{"compound": "Al at the Σ9 (114)[1-10] symmetric tilt grain boundary in bcc Mo", "system": "one solute atom per 0.84 nm²", "method": "DFT (PBEsol)", "remark": "the same calculation in r2SCAN missed its lab check", "ΔE_seg for the most stable segregation site, bulk Mo substitutional reference (negative = attractive) [eV]": -0.37}